Computed values

With transition-state theory with Eckart tunneling on r2SCAN-D4//ωB97X-D3(BJ), we obtain for the homogeneous gas-phase protolytic reaction between Ga(C2H5)(NH2)2 and NH3 producing Ga(NH2)3 and C2H6 (remark: the same calculation in ωB97M-V missed its lab check on rates) a log10 of the high-pressure-limit rate constant (cm³ molecule⁻¹ s⁻¹) at 100 °C of -25.8, a log10 of the high-pressure-limit rate constant (cm³ molecule⁻¹ s⁻¹) at 200 °C of -23.4, a log10 of the high-pressure-limit rate constant (cm³ molecule⁻¹ s⁻¹) at 300 °C of -21.8 and a log10 of the high-pressure-limit rate constant (cm³ molecule⁻¹ s⁻¹) at 400 °C of -20.5.
With transition-state theory with Eckart tunneling on PW6B95-D3(BJ)//ωB97X-D3(BJ), we obtain for the gas-phase ligand-exchange reaction MoHF5 + SiH4 → MoH2F4 + SiH3F (remark: not checked against measurements; a lower saddle may exist) a log10 of the high-pressure-limit rate constant (cm³ molecule⁻¹ s⁻¹) at 100 °C of -21.1, a log10 of the high-pressure-limit rate constant (cm³ molecule⁻¹ s⁻¹) at 200 °C of -19.5, a log10 of the high-pressure-limit rate constant (cm³ molecule⁻¹ s⁻¹) at 300 °C of -18.4 and a log10 of the high-pressure-limit rate constant (cm³ molecule⁻¹ s⁻¹) at 400 °C of -17.5.
Calculations on the gas-phase reaction of NiCl2 with CH4 giving the oxidative-addition product NiH(CH3)Cl2 with transition-state theory with Eckart tunneling on PW6B95-D3(BJ)//ωB97X-D3(BJ) (remark: the same calculation in ωB97M-V missed its lab check on rates; needs a change of spin, so may be far slower; may be far slower at low pressure; a path in another spin may be far faster) yield a log10 k (k in cm³ molecule⁻¹ s⁻¹, 100 °C, triplet path, high-pressure limit) of -48.9, a log10 k (k in cm³ molecule⁻¹ s⁻¹, 200 °C, triplet path, high-pressure limit) of -40.6, a log10 k (k in cm³ molecule⁻¹ s⁻¹, 300 °C, triplet path, high-pressure limit) of -35.2 and a log10 k (k in cm³ molecule⁻¹ s⁻¹, 400 °C, triplet path, high-pressure limit) of -31.4.
With transition-state theory with Eckart tunneling on r2SCAN-D4//ωB97X-D3(BJ), we obtain for the addition reaction CrO2Cl2 + NH3 → Cr(NH2O)(OH)Cl2 in the gas phase (remark: not checked against measurements; spin-contaminated; part of the path wasn't followed, so the barrier may be higher; one step's saddle wasn't found in DFT; needs a change of spin, so may be far slower; may be far slower at low pressure) a log10(k∞/cm³ molecule⁻¹ s⁻¹) at 100 °C on the singlet surface of -26.8, a log10(k∞/cm³ molecule⁻¹ s⁻¹) at 200 °C on the singlet surface of -23.9, a log10(k∞/cm³ molecule⁻¹ s⁻¹) at 300 °C on the singlet surface of -22.0 and a log10(k∞/cm³ molecule⁻¹ s⁻¹) at 400 °C on the singlet surface of -20.5.
With transition-state theory with Eckart tunneling on PW6B95-D3(BJ)//ωB97X-D3(BJ), we obtain for the homogeneous gas-phase protolytic reaction between W(OH)3F3 and H2O producing W(OH)4F2 and HF (remark: the same calculation in ωB97M-V missed its lab check on rates) a log10 of the high-pressure-limit rate constant (cm³ molecule⁻¹ s⁻¹) at 100 °C of -22.8, a log10 of the high-pressure-limit rate constant (cm³ molecule⁻¹ s⁻¹) at 200 °C of -20.9, a log10 of the high-pressure-limit rate constant (cm³ molecule⁻¹ s⁻¹) at 300 °C of -19.7 and a log10 of the high-pressure-limit rate constant (cm³ molecule⁻¹ s⁻¹) at 400 °C of -18.8.
Calculations on the homogeneous gas-phase protolytic reaction between Ta(NH2)2I3 and NH3 producing Ta(NH2)3I2 and HI with transition-state theory with Eckart tunneling on r2SCAN-D4//ωB97X-D3(BJ) (remark: the same calculation in ωB97M-V missed its lab check on rates) yield a log10 of the high-pressure-limit rate constant (cm³ molecule⁻¹ s⁻¹) at 100 °C of -15.7, a log10 of the high-pressure-limit rate constant (cm³ molecule⁻¹ s⁻¹) at 200 °C of -15.1, a log10 of the high-pressure-limit rate constant (cm³ molecule⁻¹ s⁻¹) at 300 °C of -14.8 and a log10 of the high-pressure-limit rate constant (cm³ molecule⁻¹ s⁻¹) at 400 °C of -14.6.
With transition-state theory with Eckart tunneling on r2SCAN-D4//ωB97X-D3(BJ), we obtain for the gas-phase ligand exchange Ir(Me-amd)(CO)2 + SiH2Cl2 → IrCl(CO)2 + SiH2ClN(C(CH3)(NCH3))(CH3) (Me-amd: N,N'-dimethylacetamidinate) (remark: not checked against measurements) a log10 of the high-pressure-limit rate constant (cm³ molecule⁻¹ s⁻¹) at 100 °C of -23.8, a log10 of the high-pressure-limit rate constant (cm³ molecule⁻¹ s⁻¹) at 200 °C of -22.3, a log10 of the high-pressure-limit rate constant (cm³ molecule⁻¹ s⁻¹) at 300 °C of -21.2 and a log10 of the high-pressure-limit rate constant (cm³ molecule⁻¹ s⁻¹) at 400 °C of -20.5.
Calculations on the homogeneous gas-phase protolytic reaction between SiCl(CH3)3 and CH3CH2OH producing SiCl(CH3)2(OCH2CH3) and CH4 with transition-state theory with Eckart tunneling on PW6B95-D3(BJ)//ωB97X-D3(BJ) (remark: the same calculation in ωB97M-V missed its lab check on rates) yield a log10 of the high-pressure-limit rate constant (cm³ molecule⁻¹ s⁻¹) at 100 °C of -36.6, a log10 of the high-pressure-limit rate constant (cm³ molecule⁻¹ s⁻¹) at 200 °C of -32.1, a log10 of the high-pressure-limit rate constant (cm³ molecule⁻¹ s⁻¹) at 300 °C of -29.1 and a log10 of the high-pressure-limit rate constant (cm³ molecule⁻¹ s⁻¹) at 400 °C of -27.0.